Calculated properties

Task: estimate the one-shot HSE06 on r2SCAN+rVV10 orbitals and geometries result for a Pca2_1 Hf0.5Zr0.5O2 (111) slab in vacuum (5 cation layers) (polar direction c, Hf/Zr/Hf/Zr plane sequence, each surface loses 2 O and gains as many NH per 45 Å² cell) (remark: not checked against measurements).
Answer: energy of the crystal that it was cut from relative to the bulk monoclinic (P21/c) phase 66.1 meV per cation

Q: What does r2SCAN+rVV10 give for polar Pca2₁ ZrO2 containing Sr on 6.25% of cation sites together with compensating O-site vacancies on 3.12% of O sites ((111) film, -2% epitaxial strain, one Zr30Sr2O62 SQS supercell)?
A: The density is 5.990 g/cm³ and the effective polar phonon frequency is 287 cm-1.

Q: What does r2SCAN-D4//ωB97X-D3(BJ) give for the gas-phase dissociative ionization e⁻ + AlMe2(OEt) → AlMe2 + OEt⁺ (rearranged) + 2 e⁻ (remark: not checked against measurements)?
A: The thermochemical threshold energy at 0 K is 11.13 eV.

Q: What does r²SCAN give for layered hexagonal AlN co-doped with 25 cat% Zn and 8.33 cat% W, held flat (cell and ions relaxed to zero stress, single Al32Zn12W4N48 SQS cell) (remark: not checked against measurements; a structure wasn't relaxed in its final electronic state; an electronic state is unsure; a structure has almost no gap, so the k-mesh may be too coarse)?
A: The energy relative to the wurtzite phase is 219.5 meV per formula unit.

Q: What does HSE06 give for a defect pair of an aluminum substitutional and an indium substitutional in c-Si (energetically preferred configuration in each charge state)?
A: The lowest principal value of the elastic dipole (positive if it expands the crystal) (charge 0) is 1.3 eV, the middle principal value of the elastic dipole (positive if it expands the crystal) (charge 0) is 15.4 eV and the highest principal value of the elastic dipole (positive if it expands the crystal) (charge 0) is 15.4 eV.

Q: What does rev-vdW-DF2 give for B2 on Mo(110)?
A: The net Bader charge on the adsorbate is -1.07 e, the work function change on adsorption (one adsorbate per 1.12 nm²) is 0.21 eV and the highest harmonic wavenumber of the adsorbate is 1047 cm-1.

Q: What does B2GP-PLYP-D3(BJ)//ωB97X-D3(BJ) give for the gas-phase dissociative electron attachment e⁻ + SnF4(PH3) → SnF4⁻ + PH3 (remark: not checked against measurements)?
A: The thermochemical threshold energy at 0 K is -1.84 eV.

Task: estimate the HSE06 on r2SCAN+rVV10 geometries result for a free-standing (010) film of 2 cation layers cut from polar orthorhombic (Pca21) HfO2 (polar axis c, with 2 H2O taken up on each face per 26 Å² cell) (remark: not checked against measurements; sensitive to the arrangement of H).
Answer: magnitude of the difference between its faces' vacuum levels 0.00 eV and change in ionisation energy from the bare film (from the bulk band edge, mean of both faces) -0.46 eV

Task: estimate the r2SCAN+rVV10 result for antipolar o-ZrO2 (Pbca) with 3.12% Ca cation substitution compensated by 1.56% vacancies on the O sublattice (coherent with the (111) plane of the polar phase at -1% biaxial strain, in its own most stable orientation, one SQS supercell (Zr31CaO63)) (remark: not checked against measurements).
Answer: energy relative to the polar Pca21 film -15.4 meV per formula unit

Task: estimate the r2SCAN+rVV10//rev-vdW-DF2 result for the HCOOH* + F* → HCOO* + HF* step on the (111) surface of Rh (remark: the same calculation in rev-vdW-DF2 missed its lab check; a lower minimum lies just before the saddle; the slab's lower magnetic state isn't used; the top lies below the separated reactants or products).
Answer: activation barrier from the separately adsorbed reactants -0.22 eV

Q: What does r2SCAN+rVV10//rev-vdW-DF2 give for the reaction Ni(acac)* + H* → Ni* + Hacac* on Ni/Si-terminated NiSi(111) (Hacac: acetylacetone (enol), acac: acetylacetonate) (remark: the same calculation in rev-vdW-DF2 missed its lab check; the barrier may be far too high, as the path may not begin at the reactant's lowest pose)?
A: The activation barrier from the separately adsorbed reactants is 1.85 eV.

Q: What does HSE06 + Boltzmann transport with a constant mean free path give for BaTl2 (space group P63/mmc) (r2SCAN structure) (remark: the same calculation in r2SCAN missed its lab check; the mean Hall coefficient's sign depends on the scattering that is assumed)?
A: The apparent carrier density from the size of the mean Hall coefficient at 295 K is 1.81 ×10²² cm⁻³ and the Hall mobility at 295 K per nm of mean free path is 0.310 cm²/(V s).

Q: What does rev-vdW-DF2 give for AlH(Me-amd) adsorbed on Al-terminated θ-CuAl2(001) (Me-amd: N,N'-dimethylacetamidinate)?
A: The C-C bond length within the adsorbate is 1.52 Å and the Al-H bond length within the adsorbate is 1.61 Å.

Task: estimate the PBE0-D3(BJ)//ωB97X-D3(BJ) result for gaseous FeCp(NH2)⁺ (quartet, cation of: amido(cyclopentadienyl)iron) (remark: a structure keeps a stray imaginary mode).
Answer: electronic energy of the doublet relative to the quartet 0.48 eV and electronic energy of the sextet relative to the quartet 0.23 eV

Task: estimate the HSE06 on r2SCAN+rVV10 geometries result for a free-standing (010) film of 6 cation layers cut from monoclinic (P21/c) ZrO2 (with 2 × (O replaced by NH) on each face per 27 Å² cell) (remark: not checked against measurements; sensitive to the arrangement of H).
Answer: magnitude of the difference between its faces' vacuum levels 0.00 eV and change in ionisation energy from the bare film (from the bulk band edge, mean of both faces) -2.24 eV

Q: What does PW6B95-D3(BJ)//ωB97X-D3(BJ) give for the gas-phase ligand exchange RhCl(CO)2 + SiH2I2 → RhI(CO)2 + SiH2ClI (remark: not checked against measurements)?
A: The reaction enthalpy at 298 K is -43.6 kJ/mol.

Q: What does PBEsol on r2SCAN geometries give for one impact of a neutral 50 eV Ar atom on a-SiO2 with 1.4 free OH/nm² (incident at 75° from the normal, on a line that passes 1.57 Å from O 0.6 Å below the top and 1.87 Å from O 0.4 Å below the top, slab at 0 K, at the moment of the greatest force on the projectile) (remark: not checked against measurements; one trajectory, not a mean; a learned potential made the glass)?
A: The potential energy (relative to the slab at rest and the projectile far away) is 4.97 eV.

Q: What does ωB97M-V/C-PCM//B3LYP-D4 give for the H2O + Si(OH)(OSiH3)2(NHSiH3) reaction yielding SiH3(OH) + Si(OH)2(OSiH3)(NHSiH3) in water (purely implicit solvation in pure water, undissociated molecules at 1 M) (remark: checked against only a few measurements)?
A: The Gibbs energy of reaction at 25 °C is 4.1 kJ/mol.

Q: What does ωB97X-D3(BJ) give for gaseous AlI2 (name: aluminium diiodide)?
A: The harmonic wavenumber (mode 1 of 3 in ascending order) is 71 cm-1, the harmonic wavenumber (mode 2 of 3 in ascending order) is 305 cm-1 and the harmonic wavenumber (mode 3 of 3 in ascending order) is 424 cm-1.

Task: estimate the PBEsol + Landauer transport result for Co substituting for Ru at the Σ3 (112)[1-10] symmetric tilt grain boundary in CsCl-type RuAl (solute coverage 1.15 atoms/nm²) (remark: the same calculation in r2SCAN missed its lab check on pure metals' clean boundaries; the functionals differ widely on the added resistance; what a magnetic solute adds depends strongly on the functional; the functionals differ on the solute's moment; may not be converged).
Answer: specific resistance added to the clean boundary's 0.060 fΩ m², specific resistance 0.683 fΩ m², mean electron reflection probability 48.2 % and Landauer conductance per area 0.7068 ×10¹⁵ S/m²

Task: estimate the HSE06 on r2SCAN geometries result for a Zn atom (bonded to 4 O at 1.93 to 2.00 Å) in amorphous In-Ga-Zn oxide (In:Ga:Zn = 1:1:4) (defect-free, quenched sample 3) (remark: such values missed their lab check; a learned potential made the glass).
Answer: quadrupole coupling C_Q of ⁶⁷Zn 9.5 MHz

Task: estimate the HSE06 on r2SCAN geometries result for a Zn atom (bonded to 4 O; 3.35 Å from the defect) at interstitial H (charge -1; as H on metal; nearest metals Ga at 1.6 Å, Ga at 2.0 Å, Ga at 2.8 Å, Zn at 3.3 Å and In at 3.4 Å) in low-density amorphous InGaZnO4 (4.75 g/cm³) (remark: such values missed their lab check; a learned potential made the glass; usually not the lowest form at this charge).
Answer: quadrupole coupling C_Q of ⁶⁷Zn -19.3 MHz

Task: estimate the optB88-vdW//r2SCAN+rVV10 result for MoO2Cl2 adsorbed on a full inhibitor layer of butanal (bound by butanal → C4H7O* + ½ H2; 5.6 per nm²), less one molecule per cell, on clean (100)-oriented TiN surface (lateral cell area: 1.78 nm²) (remark: not checked against measurements).
Answer: molecular adsorption energy (negative if bound) -1.86 eV

Q: What does harmonic transition-state theory on optB88-vdW//rev-vdW-DF2 give for CHCHCHCHC* → CHCHCH* + CHC* over the Si-terminated (011) facet of PtSi (b < a < c) (remark: the same calculation in rev-vdW-DF2 missed its lab check on barriers; the surface itself rearranges)?
A: The log10 of the forward rate constant in s⁻¹ (200 °C) is -2.6, the log10 of the forward rate constant in s⁻¹ (300 °C) is 0.3 and the log10 of the forward rate constant in s⁻¹ (400 °C) is 2.3.